Calculated properties

According to rev-vdW-DF2, the reaction Ru(acac)2* → Ru(CH3C(O)CC(CH3)O)(acac)* + H* on Al-terminated RuAl(100) (acac: acetylacetonate) (remark: the barrier may be too low, as DFT didn't follow the whole path) has a C-H separation at the saddle point for the dissociating bond of 1.42 Å, a rigid-slab imaginary frequency at the first-order saddle point, given as a positive number of 904 cm^-1, a net Bader charge on the adsorbate in the activated complex of -3.72 e and a zero-point energy correction to the forward activation energy of -0.17 eV. According to PBEsol on rescaled r²SCAN geometries, the V_Ni–O complex in Ni3Al [Pm-3m, no. 221] (O adjacent to 4 Ni) (remark: not checked against measurements; run without spin, though r2SCAN would give the crystal moments) has a binding energy of interstitial oxygen to the vacancy excluding ZPE (positive for attraction) of 1.35 eV and an O–vacancy binding energy (relative to interstitial O, positive for attraction, with r2SCAN ZPE correction) of 1.37 eV. At the RPBE//rev-vdW-DF2 level, SiHF2* on Mo(110) (remark: the same calculation in rev-vdW-DF2 missed its lab check) shows a formation energy referenced to gas-phase HF, SiH4 and H2 of -3.30 eV. According to GGA-PBEsol, the S_N-Va_N associate in rocksalt TiN (ground-state configuration along the migration path) (remark: a rival form or path lies close; not checked against measurements) has a P_min, lowest principal value of the elastic dipole tensor P_ij (P > 0 for expansion) of 17.5 eV, an intermediate eigenvalue of the elastic dipole tensor (positive for lattice expansion) of 19.4 eV and a maximum eigenvalue of the elastic dipole tensor P_ij (positive = expansive) of 21.1 eV. According to ωB97X-D3(BJ), gaseous InH(NMe3) (name: hydrido(trimethylamine)indium) has a Hirshfeld partial charge on indium of 0.06 e, a Hirshfeld charge of the monatomic H ligand on the In center of -0.24 e and a Hirshfeld charge on the trimethylamine ligand of 0.18 e. According to RPBE//r²SCAN+rVV10, the etch step (*N)2(*NH)SiF + HCl(g) → (*N)2SiClF···*NH2 (HCl adding across the Si-N back bond (to *NH)) on β-Si3N4(0001) (OH: 6.0 nm⁻², NH: 6.0 nm⁻²) (1.50 nm² supercell) (remark: r2SCAN+rVV10 missed its lab check on barriers; the surface is metastable, as it has a lower form) has a ΔE‡ relative to the adsorbed reactants of 1.38 eV, a saddle-point energy relative to the separated-reactant asymptote of 1.46 eV, a reverse barrier height (from an intermediate state) of 0.34 eV and an overall reaction barrier, taken as the greatest climb from any state to one after it of 1.46 eV. At the r²SCAN + Boltzmann transport level, YAu2 [I4/mmm, no. 139] (remark: this method missed its lab check) shows a phonon-limited electron mean free path at 295 K along the a axis, calculated as ρλ divided by the phonon-limited resistivity of 14.2 nm, an electron mean free path λ along c at 295 K, from the ρλ product and the phonon-limited resistivity of 15.6 nm, a current-weighted electron MFP along a at 295 K of 15.3 nm and an electron mean free path along [001], weighted by contribution to the current, at 295 K of 16.3 nm. At the ωB97M-V/C-PCM//B3LYP-D4 with no outer waters level, [Ni(H2O)6]²⁺ + C5H5N ⇌ [Ni(C5H5N)(H2O)5]²⁺ + H2O in water (ligand, in any protonation state: pyridine) (remark: the same calculation in ωB97M-V/SMD missed its lab check) shows a log10 of the stability constant at 25 °C of 4.1. According to r²SCAN + a Boltzmann size-effect model, CrB-type YSi (monocrystalline with (100) top facet, current flow in the plane of that facet and normal to [001], zero surface specularity) (remark: not checked against measurements; its bulk resistivity comes from a calculation that missed its lab check) has a film resistivity ρ at t = 5 nm, T = 295 K of 57.2 uOhm cm, a film resistivity ρ at t = 10 nm, T = 295 K of 47.8 uOhm cm and a film resistivity ρ at t = 20 nm, T = 295 K of 42.8 uOhm cm. At the ωB97M-V//ωB97X-D3(BJ) level, gaseous Mo(CO)(PF3) (name: carbonyl(trifluorophosphine)molybdenum) (remark: not checked against measurements; a ground state's spin is unsure) shows an IE_v of 7.44 eV, an adiabatic ionization energy of 6.67 eV and an adiabatic electron affinity of 1.37 eV. According to rev-vdW-DF2//r²SCAN+rVV10, the reaction Mo(CO)6 → Mo(CO)5* + CO at a full inhibitor layer of (dimethylamino)trimethylsilane (bound by SiMe3(NMe2) + H* → SiC3H9* + C2H7N; 2.7 per nm²) on OH-terminated amorphous Al2O3 (7.2 OH nm⁻²) (1.11 nm² surface unit cell) (remark: not checked against measurements; one patch of a glass that a learned potential made; the slab has a lower form) has a ΔE_r for forming the adsorbed products from the non-interacting reactants of 1.76 eV. At the rev-vdW-DF2 level, C2H4 adsorbed on Ir(111) shows a change in zero-point energy upon adsorption of 0.06 eV, a net adsorbate charge (Bader partitioning of the electron density) of -0.10 e, a ΔΦ (after minus before adsorption) at one adsorbate per 1.03 nm² of -0.42 eV and a highest harmonic vibrational frequency of the adsorbate of 3033 cm^-1.